Calculated properties

Q: What does r²SCAN give for TmPd2In (Fm-3m)?
A: The average DOS within approximately ±0.4 eV of the Fermi level is 1.454 states/eV per atom, the spin polarisation near the Fermi level is -68.20 % and the maximum local spin moment is 1.615 Bohr magnetons.

Task: estimate the BEEF-vdW result for a neutral Zn-on-Ag antisite in Zr4AgZn (P4/mmm) (24-atom cell).
Answer: average DOS within approximately ±0.4 eV of the Fermi level 0.884 states/eV per atom

Task: estimate the DFT-LDA result for Ba3ScPb2O9 (P-3m1).
Answer: average DOS within approximately ±0.4 eV of the Fermi level 0.683 states/eV per atom

Q: What does r²SCAN give for a neutral Ga vacancy in BaIr2GaSn (P4/nmm) (30-atom cell)?
A: The average DOS within approximately ±0.4 eV of the Fermi level is 0.407 states/eV per atom.

Q: What does r²SCAN give for TaNb2Si5Ge (P1)?
A: The average DOS within approximately ±0.4 eV of the Fermi level is 0.290 states/eV per atom, the polycrystalline shear modulus in the Voigt-Reuss-Hill approximation is 146.6 GPa, the E_VRH is 347.1 GPa, the enthalpy of mixing ΔH_mix from the C222 end members TaNb₂Ge₆ and TaNb₂Si₆ is 10.26 meV per atom, the Poisson's ratio (Voigt–Reuss–Hill average) is 0.183 and the isotropic aggregate V_P is 7.226 km s⁻¹.

Task: estimate the HSE result for neutral Y on the In site (Y_{In}) in cubic Y-Pd-Au-In compound YPdAuIn (F-43m) (32 atoms per supercell).
Answer: average DOS within approximately ±0.4 eV of the Fermi level 0.396 states/eV per atom

Q: What does optB88-vdW give for a neutral vacancy on the Zr sublattice (V_{Zr}) (site 1 of 3) in monoclinic zirconium sulfide (Zr₂S₃) (C2/m) (30 atoms per supercell)?
A: The average DOS within approximately ±0.4 eV of the Fermi level is 0.372 states/eV per atom.

Q: What does r2SCAN+rVV10 give for Au substituting for Fe (Au_{Fe}) in orthorhombic Fe-Ni compound FeNi₅ (Amm2) (substituted fraction x = 1/6)?
A: The average DOS within approximately ±0.4 eV of the Fermi level is 1.054 states/eV per atom, the spin polarisation near the Fermi level is -71.67 %, the M_tot per cell is 35.37 Bohr magnetons and the maximum local spin moment is 3.061 Bohr magnetons.